DFT results

Within r2SCAN ΔSCF on r2SCAN+rVV10 geometries, an N atom (in C4H12NO3Si; bonded to H, C and Si; accepting an H bond from O, donating an H bond to O) of the adsorbed product of the step O-SiH2(NHtBu)* + O3 → O-SiH(NHtBu)(OOOH)* (earlier: SiH2(NHtBu)2 binds at O-H and loses NHtBu as tBuNH2) on (101) face of alpha-cristobalite SiO$_2$ carrying 4.9 hydroxyls per square nanometre as single silanols (coverage 0.61 per nm²) (remark: its lab check passed, but had no case like this; the product may have lower forms) is found to have an E$_B$(N 1s) (adsorbate-free surface E$_{vac}$ = 0, calibrated to one experimental line) of 404.20 eV.
Within PBEsol on r2SCAN geometries, Ge on Ta's site in amorphous Ir45Ta55 (mean over sites) (remark: not checked against measurements; a learned potential made the glass; only 2 sites gave a value; sites were chosen for an easy hop of the host's atom) is found to have a vacancy binding energy, E$_b$, with a neighbouring Ta vacancy (positive if attractive) of -0.32 eV.